Simulation summary

Crystal & Symmetry & Functional & Result \\
\hline
cubic AuNi4Nb & No. 216 & DFT (r2SCAN) & plasma frequency 2.26 eV; rms Fermi velocity 2.14 ×10⁵ m/s; resistivity times mean free path 22.7 ×10⁻¹⁶ Ω m² \\
orthorhombic Ir2RuMg8 & No. 71 & DFT (r2SCAN) & width of hyperbolic range 0.00 eV; mean interband ε2 from 800 to 2500 nm 33 \\
monoclinic SnZrNa2Se4 & No. 10 & r2SCAN+rVV10 & interband ε2 (3 eV) 7.0; interband ε2 (5 eV) 10 \\
YFeNiSi2 & I-4m2 & DFT (r2SCAN) & electrons per atom (filled shells, Y 4d) 2.2; band centre from the Fermi level (filled shells, Y 4d) -2.80 eV; electrons per atom (filled shells, Fe 3d) 7.0; band centre from the Fermi level (filled shells, Fe 3d) -2.06 eV; electrons per atom (filled shells, Ni 3d) 8.9; band centre from the Fermi level (filled shells, Ni 3d) -2.34 eV \\
hexagonal Ir3ErB2 & No. 191 & DFT (r2SCAN) & states at the Fermi level per eV per atom of its element (Er 5d) 0.19; states at the Fermi level per eV per atom of its element (Ir 5d) 0.36; states at the Fermi level per eV per atom of its element (B 2p) 0.14 \\
Rb2ThF6 & P-62m & DFT (r2SCAN) & mean Bader charge (Rb) 0.91 e; mean Bader charge (Th) 3.03 e; mean Bader charge (F) -0.81 e \\
monoclinic CoOF3 & No. 12 & r2SCAN+U+rVV10 shifted to the HSE06 gap & onset of direct absorption at 1 per μm 2.82 eV; calculated onset above band gap 0.04 eV; onset of direct absorption at 10 per μm 3.00 eV; direct absorption at 589 nm 0.00 per μm; efficiency of an ideal solar cell 0.5 μm thick by direct absorption 4.3 % \\
CaLa3Pd4 & Im-3m & DFT (r2SCAN) & bulk modulus 72 GPa \\
monoclinic PtNa2Se3 & No. 12 & DFT (r2SCAN) & calculated least direct gap 1.21 eV; calculated band gap with spin-orbit coupling 0.88 eV \\
Hf2PbC & P63/mmc & DFT (r2SCAN) & field gradient Vzz (Hf) 10.8 ×10²¹ V/m²; field gradient's asymmetry (Hf) 0.00; quadrupole coupling size (Hf) 879 MHz; highest NQR line (Hf) 188 MHz; field gradient Vzz (Pb) -60.7 ×10²¹ V/m²; field gradient's asymmetry (Pb) 0.00 \\
Mg3HfPd4 & I4/mmm & DFT (r2SCAN) & states at Fermi level with spin-orbit coupling 0.53 per eV per atom \\
monoclinic MnLaTeO6 & No. 15 & r2SCAN+U shifted to the HSE06 gap & refractive index at long wavelengths 1.93; electronic permittivity 3.74; refractive index at 589 nm 1.98; birefringence at long wavelengths 0.135; birefringence at 589 nm 0.155; Abbe number 25 \\
tetragonal MgNaAsO4 & No. 82 & r2SCAN + spin-orbit coupling & valence spin splitting 0.00 meV; conduction spin splitting 0.00 meV \\
tetragonal In4MgLa15 & No. 123 & DFT (r2SCAN) & elastic constant (C11) 58.6 GPa; elastic constant (C12) 23.6 GPa; elastic constant (C13) 24.6 GPa; elastic constant (C33) 55.8 GPa; elastic constant (C44) 24.0 GPa; elastic constant (C66) 24.3 GPa \\
monoclinic In2AgBa6N & No. 14 & DFT (r2SCAN) & field gradient Vzz (N) -0.56 ×10²¹ V/m²; field gradient's asymmetry (N) 0.32; quadrupole coupling size (N) 0.279 MHz; highest NQR line (N) 0.231 MHz \\
Y5Fe2Au & I4/mcm & DFT (r2SCAN) & mean Bader charge (Y) 1.34 e; mean Bader charge (Fe) -1.93 e; mean Bader charge (Au) -2.83 e \\